First-principles data

1. ordered In1.5Al0.5O3 in R3: DFT (PBEsol) electron band mass 0.19 m_e